Computed values

Compound & System & Method & Remark & Result \\
\hline
adsorbed Al(CH$_3$CH(CH$_2$)CH$_3$)3I on the Al–Sc-terminated (111) surface of Al$_3$Sc & - & RPBE//rev-vdW-DF2 & the same calculation in rev-vdW-DF2 missed its lab check; an adsorbate has partly split & formation energy taking Al(s), CH$_4$(g), HI(g) and H$_2$(g) as the reference states 8.71 eV \\
CH3CH2CH2CH2 adsorbed on Mo/Si-terminated tetragonal MoSi2(110) & - & optB88-vdW//rev-vdW-DF2 & the same calculation in rev-vdW-DF2 missed its lab check & formation energy referenced to gas-phase CH$_4$ and H$_2$ 1.82 eV \\
N on O's site in amorphous In-Ga-Zn oxide (In:Ga:Zn = 1:4:1) & at an O site originally bonded to Ga at 1.91 Å, Zn at 1.92 Å, In at 2.44 Å, Fermi level at the conduction band minimum, against ½N2 and ½O2 & DFT (r2SCAN) & a learned potential made the glass; not checked against measurements, and a related check on crystals missed; a single hole may be bound too weakly; one site in one model & E^f (q = 0) 4.30 eV \\
interstitial Cl in amorphous In-Zn oxide (In:Zn = 5:1) & at a site where it rests at charge -1 as a chloride ion, with Cl bonded to In at 2.57 Å, In at 2.68 Å, In at 2.95 Å, Fermi level at the conduction band minimum, against ½Cl2 & DFT (r2SCAN) & a learned potential made the glass; not checked against measurements; one site in one model & E^f (q = -1) 0.08 eV \\
low-density amorphous InGaZnO$_4$ (4.75 g/cm³) with one O atom replaced by N & at an O site originally bonded to Zn at 2.06 Å, In at 2.07 Å, In at 2.09 Å, Fermi level at the conduction band minimum, against ½N2 and ½O2 & HISS & a learned potential made the glass; not checked against measurements, and a related check on crystals missed; one site in one model & E^f (q = +1) 5.85 eV; E^f (q = -1) 3.42 eV \\
Al/Rh-terminated RhAl(110) with adsorbed Rh(C$_2$H$_5$)(CO)$_2$ & - & RPBE//rev-vdW-DF2 & the same calculation in rev-vdW-DF2 missed its lab check & formation energy taking Rh(s), CH$_4$(g), H$_2$O(g) and H$_2$(g) as the reference states 4.98 eV \\
Co/Si-terminated CoSi(100) with adsorbed CH$_3$NC(CH$_3$)NC & - & RPBE//rev-vdW-DF2 & the same calculation in rev-vdW-DF2 missed its lab check & formation energy referenced to gas-phase CH$_4$, NH$_3$ and H$_2$ 6.22 eV \\
O interstitial in amorphous In-Zn-O (In:Zn = 2:1) & at a site where it rests at charge 0 as a peroxide ion, with O bonded to In at 2.20 Å, In at 2.26 Å, and O bonded to In at 2.18 Å, In at 2.26 Å, In at 2.31 Å, Fermi level at the conduction band minimum, against ½O2 & DD-PBE0 & a learned potential made the glass; not checked against measurements, and a related check on crystals missed; one site in one model & E^f (q = 0) 0.74 eV; E^f (q = -2) -0.46 eV \\
CF$_2$(ads) on Rh(111) & - & r2SCAN+rVV10//rev-vdW-DF2 & the same calculation in rev-vdW-DF2 missed its lab check; the slab's lower magnetic state isn't used & formation energy referenced to gas-phase HF, CH$_4$ and H$_2$ 1.87 eV \\
SiH$_2$Cl adsorbate on Si-terminated NbSi$_2$(10-12) bearing 5.2 I atoms nm⁻² & 1.53 nm² cell & optB88-vdW//rev-vdW-DF2 & the same calculation in rev-vdW-DF2 missed its lab check on clean surfaces & formation energy referenced to gas-phase SiH$_4$, HCl and H$_2$ -1.49 eV; adsorption energy difference from the bare surface (positive if weaker) 0.11 eV \\
self-trapped holes (a peroxide at charge +2) in amorphous In-Zn oxide (In:Zn = 1:1) & on atoms within a few Å of an O site at the top of the valence band, originally bonded to Zn at 1.90 Å, Zn at 1.92 Å, In at 2.13 Å, Fermi level at the conduction band minimum, against the perfect film & DFT (r2SCAN) & a learned potential made the glass; not checked against measurements, and a related check on crystals missed; a single hole may be bound too weakly; one site in one model; the holes would rather be in the valence band & E^f (q = +1) 0.96 eV \\
one added water molecule (whole or as two hydroxyls) in amorphous Ga-Zn oxide (Ga:Zn = 1:2) & at a site beside a void where it rests at charge 0 as two hydroxyls, with O bonded to Ga at 1.92 Å, Zn at 2.13 Å, Zn at 2.16 Å, and O bonded to Ga at 1.86 Å, Zn at 2.16 Å, Fermi level at the conduction band minimum, against water vapour & DFT (r2SCAN) & a learned potential made the glass; not checked against measurements, and a related check on crystals missed; without dispersion; one site in one model & E^f (q = 0) -1.09 eV \\